| formula | case | functional | remark | formation enthalpy change of the defect in charge state +1 with -2% equibiaxial strain in the (001) plane, Fermi energy at the valence-band edge [meV] |
|---|---|---|---|---|
| hexagonal GaN | Mn–Sn defect pair (MnGa–SnGa), ground-state configuration in each charge state | hybrid DFT (HSE06) | a doubtful electronic state; it may have changed its form; not checked against measurements | 350 |